Computed values

Q: What does GGA-PBEsol give for tantalum germanide (Ta$_{2}$Ge) in P$\bar{3}$m1?
A: The formation energy is 0.06 eV/atom.

Task: estimate the GGA-PBE result for TaCo$_{2}$Ag intermetallic in Fm$\bar{3}$m.
Answer: formation energy 0.10 eV/atom

Task: estimate the DFT-LDA result for alpha-PbSnF$_{4}$ in P4/nmm (remark: doubtful: it includes the strain energy of another functional's geometry).
Answer: formation energy -2.44 eV/atom

Task: estimate the PET-OMat-S (machine-learned potential) result for magnesium silver phosphide (MgAgP) in P$\bar{6}$2m.
Answer: formation energy -0.29 eV/atom

Task: estimate the GGA-PBE result for Ge5C in I-4m2.
Answer: formation energy 0.41 eV/atom

Q: What does GGA-PBE give for Sn$_{2}$PbSeTe$_{2}$ in P$\bar{3}$m1?
A: The formation energy is -0.37 eV/atom.

Task: estimate the r2SCAN+rVV10 result for Pb2SnSSe2 in Immm.
Answer: formation energy -0.62 eV/atom

Q: What does TPSS give for copper gold gallium selenide (CuAuGa$_{2}$Se$_{4}$) in I$\bar{4}$ (remark: doubtful: it includes the strain energy of another functional's geometry)?
A: The formation energy is -0.35 eV/atom.

Task: estimate the GGA-PBEsol result for LaZnGa intermetallic in P$\bar{6}$m2.
Answer: formation energy -0.51 eV/atom

Q: What does DFT-LDA give for Ag5In4Sn in Cm (remark: doubtful: it includes the strain energy of another functional's geometry)?
A: The formation energy is 0.02 eV/atom.

Q: What does PET-OMat-S (machine-learned potential) give for MoSi$_{2}$C$_{3}$ in P3m1?
A: The formation energy is 0.04 eV/atom.

Task: estimate the DFT-LDA result for hafnium vanadium carbide (HfV$_{2}$C$_{3}$) in C2/m (remark: doubtful: it includes the strain energy of another functional's geometry).
Answer: formation energy -0.57 eV/atom

Task: estimate the RPBE result for Rb$_{4}$PCl in P$\bar{6}$m2 (remark: doubtful: it includes the strain energy of another functional's geometry).
Answer: formation energy -0.59 eV/atom

Task: estimate the PBE+D2 result for SbBAs2 in P-3m1 (remark: doubtful: it includes the strain energy of another functional's geometry).
Answer: formation energy 0.29 eV/atom

Q: What does r2SCAN meta-GGA give for strontium zirconium niobium oxide (Sr$_{2}$ZrNbO$_{6}$) in P4/mmm (started as P4mm)?
A: The formation energy is -3.35 eV/atom.

Task: estimate the GGA-PBEsol result for GaAlSb2 in R3m.
Answer: formation energy -0.11 eV/atom

Q: What does GGA-PBE give for PrMn$_{4}$Al$_{8}$ intermetallic in I4/mmm?
A: The formation energy is -0.32 eV/atom.

Task: estimate the PBEsol+D3 result for Ga$_{3}$As$_{2}$Bi in I$\bar{4}$m2.
Answer: formation energy -0.15 eV/atom

Q: What does GGA-PBEsol give for NbAg intermetallic in Cmmm?
A: The formation energy is 0.23 eV/atom.

Q: What does GGA-PBE give for ZrPt2SeTe5 in P3m1 (remark: doubtful: it includes the strain energy of another functional's geometry)?
A: The formation energy is -0.56 eV/atom.

Task: estimate the DFT-LDA result for ordered Ta$_{0.5}$Nb$_{0.5}$C in P4/mmm.
Answer: formation energy -0.68 eV/atom

Q: What does MACE-MPA-0 (machine-learned potential) give for MgZn$_{5}$S$_{5}$Te in P3m1?
A: The formation energy is -0.77 eV/atom.

Q: What does GGA-PBE give for In$_{2}$GaP$_{2}$Sb in P3m1?
A: The formation energy is -0.13 eV/atom.

Q: What does MACE-MPA-0 (machine-learned potential) give for HgMnSeTe in P3m1?
A: The formation energy is -0.26 eV/atom.